- tetragonal BaSnHf2O6 (P4/mmm): PW91 formation energy -3.0 eV per atom
- tetragonal Ba3HfSn2O9 (P4/mmm): r²SCAN formation energy -2.9 eV per atom
- Ag2S (Fm-3m): MACE-MPA-0 (machine-learned potential) formation energy 0.0 eV per atom [expt.: Ag2S (α orthorhombic, P21/c): formation enthalpy = -32.59 kJ/mol, or -0.1126 eV/atom (298.15 K)]
- trigonal MoSTe (P-3m1): LDA (remark: doubtful: it includes the strain energy of another functional's geometry) formation energy -0.6 eV per atom
- rhombohedral Ge2Sb2Te5 (R3m): LDA formation energy -0.1 eV per atom [expt.: Ge2Sb2Te5 (layered tetradymite-like, P-3m1): formation enthalpy = -96.16 kJ/mol (298 K, silver-saturated, extrapolated from 455-505 K, EMF of galvanic cells)]
- hexagonal NbP (P-6m2): PBEsol (remark: doubtful) formation energy -1.1 eV per atom
- orthorhombic In2GaAsSb2 (Imm2): r²SCAN+rVV10 (remark: doubtful: it includes the strain energy of another functional's geometry) formation energy -0.2 eV per atom
- Ag6SnBi (Pmm2): PBE formation energy 0.0 eV per atom
- orthorhombic Nb2CSi (Pmmn): PBE formation energy -0.4 eV per atom
- CoCu2 (I4/mmm): PBEsol formation energy 0.1 eV per atom
- tetragonal IrCu2 (I4/mmm): PBE (remark: doubtful: it includes the strain energy of another functional's geometry) formation energy 0.2 eV per atom
- tetragonal CoPtNi6 (P4/mmm): PBE formation energy 0.0 eV per atom
- GaBAsSb (R3m): PET-OMat-S (machine-learned potential) (remark: doubtful: it includes the strain energy of another functional's geometry) formation energy 0.2 eV per atom
- Cr4AlN3 (P63/mmc): PBE (remark: doubtful: it includes the strain energy of another functional's geometry) formation energy -0.3 eV per atom
- orthorhombic Sb2RuFeO6 (Pmm2): PBEsol (remark: doubtful) formation energy -1.0 eV per atom
- gamma-InSe (R3m): r²SCAN (remark: doubtful: it includes the strain energy of another functional's geometry) formation energy -0.7 eV per atom [expt.: formation enthalpy = -0.6115 eV/atom (rhombohedral, 298 K)]